Computed values

compound  space group  method  result
Zr6In2C  P4/mmm  r²SCAN  dNN(Zr–C) 2.28 angstrom; first-neighbor distance r(Zr–Zr) 3.13 angstrom; dNN(Zr–In) 3.19 angstrom
HfTiBi  Pnma  r²SCAN  dNN(Ti–Bi) 2.83 angstrom; dNN(Hf–Bi) 2.99 angstrom
ScNbAs2  R3m  r²SCAN  dNN(Nb–As) 2.62 angstrom; dNN(Sc–As) 2.65 angstrom
Rb2AuIBr6  P21/c  r2SCAN+rVV10  dNN(Au–Br) 2.45 angstrom; dNN(I–Br) 2.73 angstrom; dNN(Rb–Br) 3.48 angstrom
K3AgCu2Cl8  P-3m1  r2SCAN+rVV10  dNN(Cu–Cl) 2.16 angstrom; dNN(Ag–Cl) 2.59 angstrom; dNN(K–Cl) 2.96 angstrom
C3H4N4  P-1  r2SCAN+rVV10  dNN(H–N) 1.02 angstrom; dNN(C–H) 1.08 angstrom; dNN(C–N) 1.32 angstrom; first-neighbor distance r(N–N) 1.32 angstrom
delafossite CuFeO2  R-3m  r2SCAN+U  dNN(Cu–O) 1.83 angstrom; dNN(Fe–O) 2.03 angstrom
Pd5Pt4Zn  Pmmm  r²SCAN  first-neighbor distance r(Pd–Pd) 2.67 angstrom; dNN(Pd–Zn) 2.73 angstrom; dNN(Pt–Zn) 2.74 angstrom; dNN(Pd–Pt) 2.76 angstrom
Ba2Pt4Ge3Bi  P-4m2  r²SCAN  dNN(Pt–Ge) 2.52 angstrom; dNN(Pt–Bi) 2.75 angstrom; dNN(Ba–Pt) 3.40 angstrom
CsLiSiP2  C2/m  r2SCAN+rVV10  dNN(Si–P) 2.24 angstrom; dNN(Li–P) 2.39 angstrom; dNN(Cs–P) 3.54 angstrom
Eu2MgReO6  P21/c  r²SCAN  dNN(Re–O) 1.94 angstrom; dNN(Mg–O) 2.05 angstrom; dNN(Eu–O) 2.40 angstrom
Cs2Au2Si  C2/c  r²SCAN  dNN(Au–Si) 2.47 angstrom; dNN(Cs–Au) 3.62 angstrom
NiVAsO6  P-31c  r2SCAN+U  dNN(As–O) 1.83 angstrom; dNN(V–O) 1.87 angstrom; dNN(Ni–O) 2.11 angstrom
Ca2Au3  Cmcm  r²SCAN  first-neighbor distance r(Au–Au) 2.70 angstrom; dNN(Ca–Au) 3.00 angstrom
NaPb2CeS4  P2/m  r2SCAN+rVV10  dNN(Ce–S) 2.83 angstrom; dNN(Na–S) 2.87 angstrom; dNN(Pb–S) 2.95 angstrom
FePt4Zn3  Pmma  r²SCAN  dNN(Pt–Zn) 2.65 angstrom; dNN(Fe–Pt) 2.66 angstrom